Calculations on Ba2SrHf3O9 [Cmmm] with MACE-MPA-0 (machine-learned potential) yield a formation energy from the elements of -3.5 eV/atom. With DFT (PBEsol), we obtain for monoclinic HfTaSiGe [Pm, #6] a formation energy from the elements of -0.5 eV/atom. Calculations on tetragonal Ba8P4OH2 [I4/mmm, #139] with MACE-MPA-0 (machine-learned potential) yield a formation energy from the elements of -1.1 eV/atom. Calculations on monoclinic CoCu2Ag [P2/m, #10] with revTPSS (remark: doubtful: it includes the strain energy of another functional's geometry) yield a formation energy from the elements of 0.3 eV/atom. Calculations on trigonal ordered MoS1.5Se0.5 [P3m1, #156] with PET-OMat-S (machine-learned potential) (remark: doubtful: it includes the strain energy of another functional's geometry) yield a formation energy from the elements of -0.8 eV/atom. With PBE+U, we obtain for rhombohedral Ni3SnO6 [R3, #146] a formation energy from the elements of -1.3 eV/atom. With PET-OMat-S (machine-learned potential), we obtain for trigonal Ti4Cr2CN [P-3m1, #164] a formation energy from the elements of -0.5 eV/atom. Calculations on trigonal NaAgF2 [P3m1, #156] with vdW-DF2 yield a formation energy from the elements of -2.2 eV/atom. With PBE+D3, we obtain for trigonal Al5GaN6 [P31m, #157] (remark: doubtful: it includes the strain energy of another functional's geometry) a formation energy from the elements of -1.3 eV/atom. With DFT (PBE), we obtain for monoclinic Ti4B3C [Pm, #6] a formation energy from the elements of -0.8 eV/atom. Calculations on orthorhombic TaRuIrCo [Pmmm, #47] with DFT (PBEsol) yield a formation energy from the elements of -0.4 eV/atom. Calculations on V2N3 [P-3m1] with DFT (PBEsol) yield a formation energy from the elements of -1.0 eV/atom. Calculations on orthorhombic Ba3HfTi2O9 [Amm2, #38] with DFT (PBEsol) yield a formation energy from the elements of -3.3 eV/atom. Calculations on RuWO5 [Amm2] with DFT (PBEsol) yield a formation energy from the elements of -1.6 eV/atom. Calculations on hexagonal Pd6Ge2Si [P-6, #174] with DFT (PBE) yield a formation energy from the elements of -0.6 eV/atom. Calculations on tetragonal GdTlMo2O8 [P4/nnc, #126] with PBE+U yield a formation energy from the elements of -2.4 eV/atom. With PET-MAD-S 1.6 (machine-learned potential), we obtain for CaMgS2 [Fd-3m] a formation energy from the elements of -2.1 eV/atom. Calculations on monoclinic RuPdPt2Ge4 [Pm, #6] with SevenNet-0 (machine-learned potential) yield a formation energy from the elements of -0.5 eV/atom. Calculations on Ta2V3Si [P63/mmc] with DFT (PBE) yield a formation energy from the elements of -0.3 eV/atom. Calculations on monoclinic Sc2AlGa3N6 [Cm, #8] with DFT (LDA) (remark: doubtful: it includes the strain energy of another functional's geometry) yield a formation energy from the elements of -1.1 eV/atom. With DFT (LDA), we obtain for tetragonal TiVO4 [I-4m2, #119] (remark: doubtful: it includes the strain energy of another functional's geometry) a formation energy from the elements of -3.0 eV/atom. With MS2, we obtain for monoclinic NbAsP [Cm, #8] (remark: doubtful: it includes the strain energy of another functional's geometry) a formation energy from the elements of -0.6 eV/atom. Calculations on orthorhombic Cd2ZnO3 [Imm2, #44] with DFT (r2SCAN) yield a formation energy from the elements of -1.3 eV/atom. With DFT (PBEsol), we obtain for tetragonal AuSbZr2O6 [P4/mmm, #123] a formation energy from the elements of -2.0 eV/atom.